First-principles data

compound  system  method  remark  infrared intensity (per cell, summed over both in-plane directions) [km/mol]
α-cristobalite SiO2(101) surface with 4.9 single silanol groups per nm²  band of the Hf-N stretch of NH2 bonded to Hf (mixed with the motion of the slab's own bonds; one mode per cell) at the reacting site after the step O-HfCl3* + NH3 → O-HfCl2(NH2)* + HCl (earlier: HfCl4 binds at O-H and loses Cl as HCl), 1.6 nm² surface cell  DFT-PBEsol  not checked against measurements; another conformer than in r2SCAN+rVV10; the product may have lower forms; less sure, as it couples to atoms that were held; rough, from few k-points  13